With optB88-vdW, we obtain for Zn<sub>2</sub>ZrSi in P4/mmm a near-Fermi-level density of states (DOS, window half-width ≈ 0.2 eV) of 0.284 states/eV per atom and an average Fermi velocity of 7.627 10⁵ m/s.

Calculations on AlGa<sub>2</sub>NP<sub>2</sub> in I-4m2 (-2.4% (001) biaxial strain) with r2SCAN meta-GGA yield a volume per atom of 17 Å³ per atom.

Calculations on AlCo<sub>2</sub>La<sub>2</sub>Si in P4mm with r2SCAN meta-GGA yield a frequency of the lowest Γ-point optical mode (negative values denote imaginary frequencies) of 91.59 cm⁻¹.

With DFT (PBEsol), we obtain for Cu2InGaSe2O2 in Fmm2 a near-Fermi-level density of states (DOS, window half-width ≈ 0.2 eV) of 0.282 states/eV per atom.